Formula & System & Method & Remark & Core-level Hf 4f7/2 binding energy (from the vacuum level of the adsorbate-free surface, calibrated to one measured line) [eV] \\
\hline
am-HfO$_2$ with a surface OH concentration of 6.7 per nm² & surface Hf atom (bonded to 6 O, and to O of the adsorbate; 3.2 Å below the adsorbate-free surface's top heavy atom) beside intact adsorbed tBuCOOH, coverage = 0.84/nm2 & PBEsol ΔSCF on r2SCAN+rVV10 geometries & its lab check passed, but had no case like this; one small patch, and a learned potential made the glass; its calibration, in a metal, may not carry over; at best metastable, as a reacted form is lower; less sure for a transition metal in a compound & 20.50 \\